Simulation summary

compound & symmetry & case & theory & remark & result & expt. \\
\hline
bare monoclinic HfO2(-111) & - & Hf atom (bonded to 4 N, and to 2 O of the surface) of intact adsorbed Hf(NMe2)4, coverage 0.76 per nm² & r2SCAN ΔSCF on r2SCAN+rVV10 geometries & not checked against measurements; less sure for a transition metal in a compound & Hf 4f7/2 core-level binding energy shift relative to hafnium bonded to 4 nitrogen atoms in gas-phase tetrakis(dimethylamido)hafnium 0.39 eV; initial-state part of the Hf 4f7/2 shift (relative to Hf bonded to 4 N in gaseous Hf(NMe2)4) 1.30 eV; final-state (screening) part of the Hf 4f7/2 shift (relative to Hf bonded to 4 N in gaseous Hf(NMe2)4) -0.91 eV & - \\
gaseous CuC10H17N2, the monomer of Cu2(C10H17N2)2 (C10H17N2 has SMILES CC1(C)CC2CC(C)(C)[N-]C2=N1) & - & from the crystal with space group Pbca, 4 formula units per primitive cell & rev-vdW-DF2 & - & permanent electric dipole moment (μ) 2.90 D; lowest harmonic frequency ω$_{min}$ 45 cm⁻¹ & - \\
HfN (hafnium(III) nitride) & Fm-3m & vacancy-mediated Mn diffusion, on N's site, paired with a vacancy of N & r2SCAN & not checked against measurements & E$_b$(solute–vacancy), with E$_b$ > 0 for attraction 0.09 eV & - \\
gaseous PbO & - & name: lead monoxide & ωB97M-V//ωB97X-D3(BJ) & - & ΔE$_{relax}$ (cation, neutral geometry → cation geometry) -0.37 eV; ΔE$_{relax}$ (anion, neutral geometry → anion geometry) -0.06 eV & - \\
ZnF$_2$(110) surface & - & reaction Zn* + 2 F* + 2 Hhfac(g) → Zn vacancy + Zn(hfac)2(g) + 2 HF(g) at a top Zn atom (originally bonded to 5 F), 1.65 nm² cell & rev-vdW-DF2//r2SCAN+rVV10 & r2SCAN+rVV10 missed its lab check on which materials etch; a structure isn't fully relaxed & total reaction energy per atom removed 2.09 eV & - \\
reaction 3/2 Ru(s) + O3(g) → 3/2 RuO2(s) & - & - & r2SCAN+rVV10//rev-vdW-DF2 & not checked against measurements & reaction energy without zero-point or thermal corrections -7.40 eV; reaction free energy at 200 °C with each gas at 1 bar -6.32 eV; reaction free energy at 300 °C with each gas at 1 bar -6.11 eV; reaction free energy at 400 °C with each gas at 1 bar -5.90 eV & - \\
NiAl (nickel monoaluminide) & Pm-3m & bound N–vacancy pair, with the vacancy on the Ni site,, N next to 1 Ni and 4 Al & r2SCAN & - & smallest ħω of the three localized N modes in a rigid host lattice 58 meV; N vibrational energy ħω (middle of three modes, frozen host lattice) 68 meV; vibrational quantum hν of N in a rigid host (stiffest of three modes) 68 meV & - \\
tetragonal (P42/nmc) Hf0.5Zr0.5O2 with Ba on 3.12% of the cation sites and compensating vacancies on 1.56% of the O sites & - & clamped to the polar phase's (001) plane at -1% biaxial strain, in its own lowest orientation, one quasi-random Zr16Hf15BaO63 cell & r2SCAN+rVV10 & the tetragonal cell is distorted, and is tetragonal only on average & average Z*$_{Born}$(Ba) 2.81 e; average Z*$_{Born}$(Hf) 5.26 e; average Z*$_{Born}$(Zr) 5.39 e; average Z*$_{Born}$(O) -2.66 e & - \\
Nb$_5$Si$_3$ (pentaniobium trisilicide) & I4/mcm & - & rev-vdW-DF2 & - & formation energy -0.7 eV/atom & formation enthalpy = -116 kcal/mol (298 K) \\
W(OH)(ad) + H(ad) → W(ad) + H$_2$O(ad) on W(110) & - & - & r2SCAN+rVV10//rev-vdW-DF2 & this method puts whole depositions too far uphill & reaction energy E$_{rxn}$, non-interacting separate adsorbates 1.62 eV & - \\
single Ir atom on free-standing monolayer 1H-WSe$_2$ with one Se of the top layer substituted by O & - & where it lands from above, in a periodic sheet of 81 atoms & HSE06+rVV10 on r2SCAN+rVV10 geometries & - & HOMO energy relative to the vacuum level on the atom's side -5.34 eV; bottom empty electronic level, measured from the vacuum level on the side where the atom sits -4.09 eV & - \\
a-InGaZnO$_4$ (low density, 5.24 g/cc) & - & O atom (bonded to 2 In and 2 Zn; 2.70 Å from the defect) at interstitial H (charge -1; as H on metal; nearest metals Zn at 1.6 Å, Zn at 1.7 Å, Ga at 3.0 Å, In at 3.1 Å and Zn at 3.1 Å) & LAK on r2SCAN geometries & such values missed their lab check; a learned potential made the glass; usually not the lowest form at this charge; includes a lasting rearrangement of the glass & electric quadrupole coupling constant C_Q of the O-17 nucleus -1.47 MHz & - \\